In7P2As3Sb2 [No. 160] ([1-100] axis strained uniaxially by -1.5%) was studied in PET-OMat-S (machine-learned potential), where its atomic volume equals 30.4 Å3/atom.
Within GGA-PBEsol, Sr2AuSb [Fm-3m] is found to have an atomic volume of 29.2 Å3/atom.